When AlH(CH3)2Br on the Al-terminated (110) surface of Al3Ti is calculated with optB88-vdW//rev-vdW-DF2 (remark: the same calculation in rev-vdW-DF2 missed its lab check; some starts fell apart, so it may be short-lived), the E_f (vs. Al(s), HBr(g), CH4(g), H2(g)) is -1.47 eV.
We ran HISS on interstitial H near the interface of SiO2 on Si0.75Ge0.25(110) strained to Si (0.1 Å into the Si0.75Ge0.25 from interface 2, bonded to 1 O at charge +1, bonded to 1 Si at charge -1, Fermi level at the VBM of Si0.75Ge0.25, against H2 molecules) (remark: one site in one model; not checked against measurements) and found that its defect formation energy E_f for q = 0 is 1.52 eV and its defect formation energy E_f for q = -1 is 1.99 eV.
When Si(CH3)2(N(C(CH3)(NCH3))(CH3)) adsorbed on Ru(0001) is calculated with RPBE//rev-vdW-DF2 (remark: the same calculation in rev-vdW-DF2 missed its lab check), the E_form using CH4, NH3, SiH4 and H2 gases as references is 5.42 eV.
When interstitial O in amorphous InGaZnO4 (cooling rate of 3 × 10¹² K/s) (at a site where it rests at charge 0 as a peroxide ion, with O bonded to Ga at 1.98 Å, In at 2.13 Å, and O bonded to Zn at 2.01 Å, In at 2.23 Å, Fermi level at the conduction band minimum, against ½O2) is calculated with DD-PBE0 (remark: a learned potential made the glass; not checked against measurements, and a related check on crystals missed; a single hole may be bound too weakly; one site in one model), the E^f (q = -1) is 0.05 eV.
When atomic B adsorbed on Si-terminated NiSi2(111) is calculated with r2SCAN+rVV10//rev-vdW-DF2 (remark: the same calculation in rev-vdW-DF2 missed its lab check), the formation energy with BH3(g) and H2(g) as reference states is 0.76 eV.
When Mo((CH3)3CN) on the Mo(321) surface is calculated with rev-vdW-DF2 (remark: this method missed its lab check), the E_f (vs. Mo(s), CH4(g), NH3(g), H2(g)) is 1.25 eV.
We ran HSE06 (relaxed in HSE06) on F on O's site in amorphous In-Ga oxide (In:Ga = 2:1) (at an O site originally bonded to Ga at 1.90 Å, In at 2.14 Å, In at 2.20 Å, In at 2.43 Å, Fermi level at the conduction band minimum, against ½F2 and ½O2) (remark: a learned potential made the glass; not checked against measurements; one site in one model) and found that its E^f (q = +1) is -1.20 eV.
When Al(N(CH3)2)2Cp adsorbed on Al-terminated Al3Ta(110) is calculated with rev-vdW-DF2 (remark: this method missed its lab check), the ΔE_f (reference: Al(N(CH3)2)2Cp gas) is -3.08 eV and the E_f (vs. Al(s), CH4(g), NH3(g), H2(g)) is 6.14 eV.
We ran r2SCAN on an O vacancy adjacent to the Si(001)/SiO2 interface in model 3 (5.6 Å into the amorphous SiO2 from interface 1, site bonded to 2 Si, E_F at the VBM of Si, vs. O2 molecules) (remark: one site in one model; not checked against measurements) and found that its defect formation energy E_f for q = +2 is 8.17 eV and its defect formation energy E_f for q = 0 is 5.99 eV.
We ran DD-PBE0 on F on O's site in amorphous In-Ga oxide (In:Ga = 1:2) (mean over sites, Fermi level at the conduction band minimum, against ½F2 and ½O2) (remark: a learned potential made the glass; not checked against measurements; some sites trap no further electrons) and found that its E^f (q = +1) is -0.05 eV.
When F on O's site in amorphous In-Ga-Zn oxide (In:Ga:Zn = 1:3:2) (at an O site originally bonded to Ga at 1.84 Å, Ga at 1.85 Å, Zn at 1.99 Å, Fermi level at the conduction band minimum, against ½F2 and ½O2) is calculated with HSE06 (remark: a learned potential made the glass; not checked against measurements; one site in one model), the E^f (q = +1) is 0.06 eV.
We ran r2SCAN+rVV10//rev-vdW-DF2 on CH3NH on the Si-terminated (10-12) surface of NbSi2 (remark: the same calculation in rev-vdW-DF2 missed its lab check) and found that its formation energy (gas-phase references: CH4, NH3, H2) is -0.41 eV.
We ran r2SCAN on H_i near the a-HfO2/a-SiO2 interface (2.1 Å deep in amorphous SiO2 measured from interface 1, site bonded to 1 O for charge +1 and to 1 Hf + 1 Si for charge -1, Fermi level at the VBM of amorphous HfO2, H2 molecules as reservoir) (remark: one site in one model; not checked against measurements) and found that its defect formation energy E_f for q = +1 is -2.41 eV.
We ran RPBE//rev-vdW-DF2 on Al(CH3)2ClI adsorbed on the Al-terminated θ-CuAl2(001) surface (remark: the same calculation in rev-vdW-DF2 missed its lab check) and found that its E_form (ref. Al(s), CH4(g), HCl(g), HI(g), H2(g)) is -1.65 eV.
When Mo(C6H6)2(NH3) on β-Mo2N(001) with both Mo and N atoms in the terminating layer is calculated with optB88-vdW//rev-vdW-DF2 (remark: the same calculation in rev-vdW-DF2 missed its lab check), the E_f (vs. Mo(s), CH4(g), NH3(g), H2(g)) is 9.04 eV.
When CH2 adsorbed on Si-terminated ZrSi2(021) (axes c < a < b) is calculated with rev-vdW-DF2 (remark: this method missed its lab check), the formation energy with CH4(g) and H2(g) as reference states is 0.51 eV.